Calculated properties

DFT (PBEsol) gives Nb6AlSn (Pm-3, no. 200) (remark: doubtful: the cell and its end members may not have kept one structure) an alloy formation enthalpy from the Pm-3n parent compounds Nb3Al and Nb3Sn of 4.891 meV/atom.